{"formula": "wurtzite AlN", "case": "B_Al–Hf_Al pair, charge 0, spin 1/2, about C1 symmetry, nucleus: Al with 4 N at 1.88 to 1.95 Å, 2.87 Å from the atom with the most spin", "xc": "r2SCAN on HSE06 geometries", "remark": "the sign means little, as η is near 1", "quadrupole coupling eQVzz/h of ²⁷Al [MHz]": 3.83}